First-principles data

formula  system  method  remark  result
substitutional carbon (C_O) with additional hydrogen near the a-SiO2/a-InGaZnO4 heterointerface  1.7 Å into the amorphous InGaZnO4 from interface 1  HISS  one site in one model; the passivant doesn't stay bonded at the defect; its depth differs with its charge; not checked against measurements  binding energy (positive if bound) relative to a free H atom (charge 0 before and after) 3.62 eV
regular C-C bond with an added H atom near the SiO2/polar-face 4H-SiC interface (model 4)  1.1 Å into the 4H-SiC from interface 1, the Si face, (0001), of 4H-SiC against SiO2  HSE06  one site in one model; the passivant doesn't stay bonded at the defect; not checked against measurements  binding energy (positive if bound) relative to a free H atom (Fermi level at the VBM of 4H-SiC) 3.12 eV